Calculated properties

a single Os adatom on bare NiSi(010), in the setting Pnma, whose b is the shortest axis; transition-state theory on r²SCAN+rVV10 (remark: this method missed its lab check on barriers; probably depends on the cell's size; the thin slab distorts; the surface is metastable, as it has a lower form); k_hop,2 per path, second-easiest direction (T = 25 °C) 1.1e-29 s⁻¹; k_hop,2 per path, second-easiest direction (T = 100 °C) 2.6e-21 s⁻¹; k_hop,2 per path, second-easiest direction (T = 250 °C) 9.1e-12 s⁻¹; k_hop,2 per path, second-easiest direction (T = 400 °C) 1.8e-06 s⁻¹
lone Bi ad-atom directly on InAs(110), with no layer in between; transition-state theory on HSE06//r²SCAN+rVV10 with r²SCAN+rVV10's prefactor (remark: the same calculation in r2SCAN+rVV10 missed its lab check on barriers); k_hop,2 per path, second-easiest direction (T = 25 °C) 8.2e-06 s⁻¹; k_hop,2 per path, second-easiest direction (T = 100 °C) 0.026 s⁻¹; k_hop,2 per path, second-easiest direction (T = 250 °C) 260 s⁻¹; k_hop,2 per path, second-easiest direction (T = 400 °C) 42000 s⁻¹
Mn adatom on Ir(110); transition-state theory on PBEsol (remark: the same calculation in r2SCAN+rVV10 missed its lab check on barriers); k_hop,2 per path, second-easiest direction (T = 25 °C) 1.9e-11 s⁻¹; k_hop,2 per path, second-easiest direction (T = 100 °C) 8.9e-07 s⁻¹; k_hop,2 per path, second-easiest direction (T = 250 °C) 0.19 s⁻¹; k_hop,2 per path, second-easiest direction (T = 400 °C) 170 s⁻¹
one Sn atom adsorbed on clean p(2×2)-reconstructed Si(100) with asymmetric dimers; transition-state theory on r²SCAN+rVV10 (remark: this method missed its lab check on barriers; the search for paths was incomplete; probably depends on the cell's size; assumes that the spin changes freely along the path); k_hop,2 per path, second-easiest direction (T = 25 °C) 72000 s⁻¹; k_hop,2 per path, second-easiest direction (T = 100 °C) 2.6e+06 s⁻¹; k_hop,2 per path, second-easiest direction (T = 250 °C) 1.6e+08 s⁻¹; k_hop,2 per path, second-easiest direction (T = 400 °C) 1.5e+09 s⁻¹
a single Bi adatom on W(211); transition-state theory on PBEsol (remark: the same calculation in r2SCAN+rVV10 missed its lab check on barriers); k_hop,2 per path, second-easiest direction (T = 25 °C) 1.1e-11 s⁻¹; k_hop,2 per path, second-easiest direction (T = 100 °C) 4.7e-07 s⁻¹; k_hop,2 per path, second-easiest direction (T = 250 °C) 0.089 s⁻¹; k_hop,2 per path, second-easiest direction (T = 400 °C) 74 s⁻¹
a single Hf adatom on Ru(10-10); transition-state theory on PBEsol (remark: the same calculation in r2SCAN+rVV10 missed its lab check on barriers; the search for paths was incomplete); k_hop,2 per path, second-easiest direction (T = 25 °C) 1.4e-10 s⁻¹; k_hop,2 per path, second-easiest direction (T = 100 °C) 3.5e-06 s⁻¹; k_hop,2 per path, second-easiest direction (T = 250 °C) 0.36 s⁻¹; k_hop,2 per path, second-easiest direction (T = 400 °C) 220 s⁻¹
Pt adatom on Cu(110); transition-state theory on PBEsol with r²SCAN+rVV10's prefactor (remark: the same calculation in r2SCAN+rVV10 missed its lab check on barriers); k_hop,2 per path, second-easiest direction (T = 25 °C) 1.8e-24 s⁻¹; k_hop,2 per path, second-easiest direction (T = 100 °C) 3.3e-17 s⁻¹; k_hop,2 per path, second-easiest direction (T = 250 °C) 6e-09 s⁻¹; k_hop,2 per path, second-easiest direction (T = 400 °C) 0.00023 s⁻¹
lone Mg ad-atom directly on AlN(10-10), with no layer in between; transition-state theory on rev-vdW-DF2 with r²SCAN+rVV10's prefactor (remark: the same calculation in r2SCAN+rVV10 missed its lab check on barriers); k_hop,2 per path, second-easiest direction (T = 25 °C) 1.5 s⁻¹; k_hop,2 per path, second-easiest direction (T = 100 °C) 730 s⁻¹; k_hop,2 per path, second-easiest direction (T = 250 °C) 830000 s⁻¹; k_hop,2 per path, second-easiest direction (T = 400 °C) 4.1e+07 s⁻¹
a single Ag adatom on hydroxylated α-Al2O3(0001), with 15.3 bridging OH per nm²; transition-state theory on r²SCAN+rVV10 (remark: this method missed its lab check on barriers); k_hop,2 per path, second-easiest direction (T = 25 °C) 680000 s⁻¹; k_hop,2 per path, second-easiest direction (T = 100 °C) 1.3e+07 s⁻¹; k_hop,2 per path, second-easiest direction (T = 250 °C) 3.7e+08 s⁻¹; k_hop,2 per path, second-easiest direction (T = 400 °C) 2.4e+09 s⁻¹
B adatom on Rh(110); transition-state theory on r²SCAN+rVV10 with PBEsol's prefactor (remark: this method missed its lab check on barriers; the slab's magnetism may be an artefact); k_hop,2 per path, second-easiest direction (T = 25 °C) 6.1e-10 s⁻¹; k_hop,2 per path, second-easiest direction (T = 100 °C) 1.7e-05 s⁻¹; k_hop,2 per path, second-easiest direction (T = 250 °C) 2.0 s⁻¹; k_hop,2 per path, second-easiest direction (T = 400 °C) 1300 s⁻¹
Ni adatom on Mo(211); transition-state theory on PBEsol with r²SCAN+rVV10's prefactor (remark: the same calculation in r2SCAN+rVV10 missed its lab check on barriers); k_hop,2 per path, second-easiest direction (T = 25 °C) 1.1e-12 s⁻¹; k_hop,2 per path, second-easiest direction (T = 100 °C) 8.8e-08 s⁻¹; k_hop,2 per path, second-easiest direction (T = 250 °C) 0.034 s⁻¹; k_hop,2 per path, second-easiest direction (T = 400 °C) 43 s⁻¹